Computed values

## Al4Ga3InLa2Ba2 (space group I4mm, tetragonal), fixed Ba2Sr2InGa3Al4 cell
PBEsol results
DOS near EF (about ±0.4 eV): 0.723 states/eV per atom

## Ga2InBAs4 (space group R3m, rhombohedral)
MACE-MPA-0 (machine-learned potential) results
ΔHf: 0.0 eV/atom

## Zr3Hf3Ge2Si (space group P-62m)
r²SCAN results
ΔHf: -0.8 eV/atom

## PdCd2 (space group P-3m1)
HSE06 results
ΘD (elastic): 162.8 K

## Al4SiGe3P4 (space group Cm, monoclinic)
HSE06 results
Vickers hardness HV from an empirical formula: 7.935 GPa
longitudinal wave velocity of the polycrystalline aggregate: 7.055 km/s
S-wave velocity of the polycrystalline material: 4.104 km/s
ΘD (elastic): 489.9 K

## Y2BaSe3 (space group P-3m1, trigonal)
optB86b-vdW results
DOS near EF (about ±0.2 eV): 0.428 states/eV per atom

## MnFr2I2Cl4 (space group I4/mmm, tetragonal), biaxially strained by +1% in the (001) plane
PBEsol+SOC results
calculated bandgap: 0.0 eV

## Ru2Sc3Zn (space group P4/mmm, tetragonal)
PBEsol+SOC results
DOS near EF (about ±0.2 eV): 0.640 states/eV per atom

## Rb2K2BeAsP (space group R3m)
PBE0 results
compression modulus: 17 GPa

## NaPS2 (space group C2/c, monoclinic)
PBEsol results
hole conductivity effective mass (directional harmonic mean): 1.265 mₑ

## NiPtCoMn (space group Pmmm, orthorhombic), +1.5% (001) biaxial strain, out-of-plane dimension fixed
HSE06 results
calculated bandgap: 0.0 eV

## IrNbP (space group P-62m, hexagonal)
PET-MAD-S 1.6 (machine-learned potential) results
compression modulus: 246 GPa